A neutral H interstitial in Cd2HgS3 in P63mc (36-atom cell, from the pure elements) was studied in HSE06 (remark: doubtful: it includes the strain energy of another functional's geometry), where its formation energy equals 1.46 eV.
Within PBEsol, the point defect Ge<sub>Ga</sub> (12-fold site) in HfIrGa<sub>5</sub> in P4/mmm (5% Ge) is found to have a density of states within about 0.4 eV of the Fermi level of 0.362 states/eV per atom.
Within BEEF-vdW, Fe<sub>6</sub>Co<sub>6</sub>NiPd in Amm2 is found to have a density of states within about 0.4 eV of the Fermi level of 0.872 states/eV per atom, a spin polarisation near the Fermi level of -61.21 % and a largest spin moment on one atom of 2.762 μB.
Within PBEsol, La<sub>4</sub>RhPd in P4/mcc is found to have a volume of 26.9 Å³ per atom.
Y<sub>3</sub>Sc<sub>4</sub>N<sub>7</sub> in I4mm was studied in SevenNet-l3i5+D3(BJ) (machine-learned potential), where its elastic constant C44 equals 123.5 GPa and its Poisson's ratio (Hill average) equals 0.217.
The point defect Ni<sub>Pt</sub> in Sr<sub>2</sub>PtPd<sub>3</sub> in R-3m (1 in 4) was studied in SevenNet-l3i5 (machine-learned potential), where its substitution energy equals 1.32 eV.
The neutral point defect Vac<sub>Ca</sub> in CaZr<sub>3</sub>N<sub>4</sub> in P6<sub>3</sub>/mmc (48-atom cell) was studied in r²SCAN+SOC, where its density of states within about 0.4 eV of the Fermi level equals 0.213 states/eV per atom.
A neutral Cu vacancy (site 1 of 3) in Mg4RhCu3 in P4/mmm (32-atom cell, from the pure elements) was studied in WC (remark: doubtful: it includes the strain energy of another functional's geometry), where its formation energy equals 0.52 eV.